Calculated properties

crystal; case; method; remark; oxygen-17 quadrupolar coupling C_Q [MHz]; quadrupolar asymmetry parameter ηQ
amorphous InGaZnO4; "O atom (bonded to 1 In and 2 Ga; 2.86 Å from the defect) at interstitial H (charge -1; as H on metal; nearest metals Zn at 1.7 Å, Ga at 1.7 Å, Ga at 3.1 Å, In at 3.4 Å and In at 3.4 Å)"; DFT (r2SCAN); "such values missed their lab check; a learned potential made the glass; usually not the lowest form at this charge; includes a lasting rearrangement of the glass"; -3.59; 0.89